Simulation summary

| crystal | symmetry | system | method | result |
|---|---|---|---|---|
| delta′-Ti2N | I41/amd | -1% biaxial strain in the (001) plane | rSCAN | electronic density of states near the Fermi level (within about 0.2 eV) 0.401 states/eV per atom |
| Hf2TiInC | P4/mmm, No. 123 | - | r²SCAN | out-of-plane (c-axis) ρλ product 21.47 10⁻¹⁶ Ω m² |